Simulation summary

## ScHfIr2 in Cmmm
HSE03 results
average volume per atom: 17.1 Å3/atom

## LiSrBO3 in #14, B-site Si, 1 in 4
DFT-PBEsol results
substitution energy E_sub: 1.92 eV

## SrCu2O2 in #141, Cu-site Te, 1 in 12
DFT (r2SCAN) results
lattice parameter c: 9.539 angstrom
average nearest-neighbor distance at the 2-coordinate dopant site: 2.231 angstrom
lattice volume change on a per-atom basis: 6.348 %

## KAgO2 in #47, neutral vacancy on the Ag sublattice, 32-atom cell, from the pure elements
hybrid DFT (HSE06) results
remark: doubtful: it includes the strain energy of another functional's geometry
formation energy: 3.78 eV

## TaNi7As2 in I4/mmm, (100) surface, 7.3 Å film
SOGGA results
electron work function: 4.56 eV

## (001)-oriented SrReO3 surface in #12, 12.5 Å film
DFT (LDA) results
electron work function: 3.80 eV

## Sc8C4N in #166, N-site O, 1 in 4
hybrid DFT (HSE06) results
remark: doubtful: the average over energy may be far from the value at the Fermi level itself, and can even change the other way
density of states within about 0.4 eV of the Fermi energy: 0.389 states/eV per atom

## Hf2NbAl in #123, neutral Nb-on-Hf antisite, 32-atom cell, from the pure elements
rev-vdW-DF2 results
remark: doubtful: it includes the strain energy of another functional's geometry
formation energy: 0.15 eV

## Nb3Ge2 in P4/mbm, neutral Ge-on-Nb antisite (6-fold site), 30-atom cell
HISS results
density of states within about 0.4 eV of the Fermi energy: 0.362 states/eV per atom

## (100)-oriented Y2Au2Bi surface in #127, 3.9 Å film
HSE12 results
calculated band gap: 0.00 eV

## (100)-oriented Ba2Ca2SbBiS surface in #107, 10.4 Å film
hybrid DFT (HSE06) results
calculated band gap: 1.32 eV

## LaRhSiN in P4/nmm, neutral Si-on-Rh antisite, 32-atom cell, from the pure elements
hybrid DFT (HSE06) results
remark: doubtful: it includes the strain energy of another functional's geometry
formation energy: 2.58 eV

## V6Zn2N in #123
DFT (r2SCAN) results
average volume per atom: 12.4 Å3/atom

## LaCoGe3 in #107
HSE03 results
density of states within about 0.2 eV of the Fermi energy: 0.296 states/eV per atom

## (100)-oriented TaRu2Ge surface in #139, 6.2 Å film
DFT-PBEsol results
calculated band gap: 0.00 eV

## PbGeTeO6 in #149, Te-site S, 1 in 6
r2SCAN+rVV10+SOC results
substitution energy E_sub: 1.38 eV